Computed values

| Compound | Space group | Theory | Result |
|---|---|---|---|
| vanadium aluminum germanide VAlGe | #43 | DFT (r2SCAN) | d$_{NN}$(V–Ge) 2.57 Å; d$_{NN}$(V–Al) 2.58 Å |
| barium yttrium chromium oxide BaYCrO$_{4}$ | #62 | r²SCAN+U | d$_{NN}$(Cr–O) 1.87 Å; d$_{NN}$(Y–O) 2.24 Å; d$_{NN}$(Ba–O) 2.65 Å |
| K2Ca3Br8 | C2/m | r²SCAN+rVV10 | d$_{NN}$(Ca–Br) 2.85 Å; d$_{NN}$(K–Br) 3.22 Å |
| cesium cobalt bromide CsCoBr$_{4}$ | #98 | r²SCAN+U+rVV10 | d$_{NN}$(Co–Br) 2.32 Å; d$_{NN}$(Cs–Br) 3.58 Å |